First-principles data

Task: estimate the HSE06 result for a neutral Rh-on-Ir antisite in Ti4IrRh (P4/mmm) (24-atom cell).
Answer: density of states within about 0.4 eV of the Fermi level 0.356 states/eV per atom

Q: What does r2SCAN give for a neutral C vacancy in La3TlC (Pm-3m) (35-atom cell)?
A: The density of states within about 0.4 eV of the Fermi level is 0.630 states/eV per atom.

Task: estimate the N12 result for a neutral interstitial H atom (H_{i}) in TaW2B4 (Immm, no. 71) (35-atom cell).
Answer: density of states within about 0.4 eV of the Fermi level 0.332 states/eV per atom

Q: What does r2SCAN give for TaMo15Ga8C8 (P3m1, no. 156)?
A: The density of states within about 0.4 eV of the Fermi level is 0.548 states/eV per atom.

Task: estimate the r2SCAN+rVV10 result for Sc4CSe3 (I4/mmm).
Answer: density of states within about 0.4 eV of the Fermi level 0.401 states/eV per atom

Task: estimate the HISS+SOC result for Li2ZrCoCu2Al3 (Amm2, no. 38).
Answer: density of states within about 0.4 eV of the Fermi level 0.371 states/eV per atom

Task: estimate the M11-L result for a neutral Ru antisite on the Be site (Ru_{Be}) (site 1 of 2) in Be2Ru (P63/mmc, no. 194) (36-atom cell).
Answer: density of states within about 0.4 eV of the Fermi level 0.663 states/eV per atom

Q: What does HSEsol give for CuAu-type NbIr?
A: The density of states within about 0.4 eV of the Fermi level is 0.667 states/eV per atom.

Task: estimate the r2SCAN result for a Cu-for-Mg substitution (Cu_{Mg}) in Mg2Pt3Si (R-3m, no. 166) (1 in 8).
Answer: density of states within about 0.4 eV of the Fermi level 0.239 states/eV per atom

Q: What does HSE06 give for cubic BaMoO3?
A: The density of states within about 0.4 eV of the Fermi level is 0.319 states/eV per atom.

Task: estimate the r2SCAN result for Sn2Si5C (Pm).
Answer: density of states within about 0.4 eV of the Fermi level 0.109 states/eV per atom

Task: estimate the r2SCAN result for a Te-for-As substitution (Te_{As}) in InB3P2As2 (Amm2, no. 38) (1 in 18).
Answer: density of states within about 0.4 eV of the Fermi level 0.116 states/eV per atom

Task: estimate the vdW-DF result for C15 CaRh2.
Answer: density of states within about 0.4 eV of the Fermi level 1.075 states/eV per atom

Q: What does AM05 give for MgTiCu4 (P4/mmm)?
A: The density of states within about 0.4 eV of the Fermi level is 0.590 states/eV per atom, the spin polarisation near the Fermi level is 3.39 % and the largest spin moment on one atom is 0.157 μB.

Task: estimate the HSE06 result for a neutral Sn vacancy defect (v_{Sn}) in AgAuSn (F-43m, no. 216) (24-atom cell).
Answer: density of states within about 0.4 eV of the Fermi level 0.366 states/eV per atom

Q: What does HSEsol give for a neutral N vacancy (site 3 of 3) in ZrNb5N6 (P-6m2) (48-atom cell)?
A: The density of states within about 0.4 eV of the Fermi level is 0.230 states/eV per atom.